Computed values

r²SCAN+rVV10 gives 1L MoTe₂/NbS₂ an unrelaxed work of separation W_sep of 0.367 J/m2, an interlayer distance of 3.418 angstrom, a work function Φ of the contact of 6.297 eV and a sheet-induced vacuum level shift of -1.185 eV.
r²SCAN+rVV10 predicts that 1L WSSe (S side down)/As(01-12) has an unrelaxed work of separation W_sep of 0.371 J/m2, an interlayer distance of 3.213 angstrom, a work function Φ of the contact of 4.437 eV and a sheet-induced vacuum level shift of -0.642 eV.